DFT results

Q: What does B3LYP-D4/C-PCM with no outer waters give for aqueous [Ru(C2H3N3)2(H2O)4]²⁺ (octahedral, singlet, ligand bound by 2 ring N, protonated at ring N ×2; ligand, in any protonation state: 1,2,4-triazole)?
A: The shortest bond length from Ru to the ligand's ring N is 2.018 Å, the longest bond length from Ru to the ligand's ring N is 2.036 Å, the shortest Ru–O(aqua) bond length is 2.138 Å and the maximum Ru–O(water) bond length is 2.181 Å.